DFT results

Q: What does PBEsol give for tetragonal La3Zn2Si (lanthanum zinc silicide) in P4/mmm, No. 123?
A: The mean density of states in a window of roughly ±0.2 eV centred on EF is 0.950 states/eV per atom, the Drude ħω_p (rms average over x, y and z) is 3.920 eV, the Drude ħω_p (ab-plane component) is 4.179 eV, the c-axis unscreened plasma energy is 3.341 eV, the orientationally averaged ρλ figure of merit is 13.54 10⁻¹⁶ Ω m² and the bulk resistivity × MFP, basal plane is 11.55 10⁻¹⁶ Ω m².

Task: estimate the optB88-vdW result for rhombohedral AlBP2 in R3m, No. 160.
Answer: cell volume per atom 17 Å³/atom

Task: estimate the r²SCAN result for Hf3WCN3 in Amm2.
Answer: mass per unit volume 14.05 g/cm3, mean nearest-neighbour distance 2.205 Å, a 3.183 Å, unit cell dimension b 6.343 Å, unit-cell parameter c 9.052 Å and ⟨d⟩ from the W site to its 6 NNs 2.260 Å

Q: What does mBJ give for wakefieldite (YVO4) (uniaxial ε_[001] = +1.5%, ε⊥ = 0)?
A: The calculated lowest direct band-gap energy E_dir is 3.768 eV.
When unstrained YVO4 (I41/amd) is measured, the band gap is 3.5 eV.

Task: estimate the N12 result for tetragonal HfNbTi2N4 (hafnium niobium titanium nitride) in I4/mmm, No. 139.
Answer: cell volume per atom 10 Å³/atom

Q: What does HSE06 give for cubic intermetallic HfAuCu4 in F-43m, No. 216 (ε_biax = +2% in the (001) plane)?
A: The mean density of states in a window of roughly ±0.2 eV centred on EF is 0.393 states/eV per atom, the E_strained − E_unstrained is 8.526 meV per atom and the ⟨σ∥⟩ (tension positive) is 4.756 GPa.

Task: estimate the MACE-MPA-0 (machine-learned potential) result for Mg2CdZnO4 in P-4m2.
Answer: cell volume per atom 13 Å³/atom

Task: estimate the vdW-DF3-opt1 result for tetragonal W2Mo2Ge3Si5 in P4mm, No. 99.
Answer: cell volume per atom 14 Å³/atom